Calculated properties

Task: estimate the Boltzmann equation in r2SCAN+rVV10, with Hg's mass set to 24.3 result for Hg2BeTe3 (Cmc21) (temperature: 300, mass of: Hg, mass: 24.3).
Answer: orientation-averaged phonon thermal conductivity at 300 K from the Boltzmann transport equation using r²SCAN and a modified mass for one element 1.84 W/(m·K), largest principal value of the r2SCAN BTE lattice thermal conductivity tensor at 300 K with the mass of one element artificially altered 1.99 W/(m·K), r2SCAN BTE phonon thermal conductivity κph in the direction of poorest heat conduction at 300 K, with one element assigned a different mass 1.69 W/(m·K), r2SCAN-BTE phonon thermal conductivity anisotropy factor (highest/lowest direction) at 300 K after changing the atomic mass of one element 1.18, κ_lat (avg., isotopically pure, 300 K, r2SCAN-BTE, mass of one element modified) 1.86 W/(m·K) and r²SCAN BTE mode-averaged phonon linewidth normalized by frequency at 300 K with mass substitution on one element 4.83 %

Q: What does DFT-r2SCAN give for Ba₂BiNbO₆ (R3̄, No. 148)?
A: The volumetric mass density is 7.08 g/cm3, the ΔE vs. competing phases is 22 meV per atom and the atomization energy per atom is 5.68 eV atom⁻¹.

Q: What does r2SCAN with independent particles and HSE06's gap, at long wavelengths give for In₂GeTe (I4̄2d, No. 122) (gap: HSE06, wavelength: 589, thickness: 500)?
A: The n(0) (IPA) is 3.67 and the static birefringence Δn (IPA) is 0.025.

Task: estimate the DFT-HSE06 result for Cs₂BeO₂ (P2₁/c, No. 14).
Answer: computed band-gap energy 4.41 eV

Q: What does r2SCAN+U give for CaVO₂ (R3̄m, No. 166)?
A: The computed band-gap energy is 2.55 eV.

Task: estimate the DFT-r2SCAN result for a Ni₈Rh₃(312̄) slab (C2/m, No. 12).
Answer: E_surf 2.02 J m-2

Task: estimate the DFT-r2SCAN result for CaNiSi₃ (I4mm, No. 107).
Answer: mean atomic volume 15.9 Å3/atom

Q: What does DFT-HSE06 give for Zr3GeO8 (I-42m) (temperature: 600)?
A: The κL,c (600 K, BTE, HSE06) is 1.89 W/(m·K).